formula; symmetry; method; ΔE relative to the Pm3̄ configuration [meV/atom]
RbRaF6; P-3; PBEsol; -85.40